First-principles data

clean W(110) vs. a-Si$_{3}$N$_{4}$ bearing 4.3 NH$_{2}$/nm² and 4.3 NH/nm², initial uptake of (cyclopentadienyl)trimethoxohafnium after the inhibitor acetylacetone (enol) (100 Pa; a layer with a one-molecule gap in each cell wherever it stays), precursor at 10 Pa
functional: transition-state theory on optB88-vdW//r2SCAN+rVV10 (no better than guessing on published processes)
remark: r2SCAN+rVV10 missed its lab check on sticking probabilities; first steps on ideal surfaces, not a film's selectivity; one patch of a glass that a learned potential made; the slab has a lower form; this approach missed its lab check on selectivity; uptake on W(110) is rough
log10 of the uptake rate on W(110) over that on Si3N4 (250 °C): 14.5
log10 of the uptake rate on W(110) over that on Si3N4 (350 °C): 11.9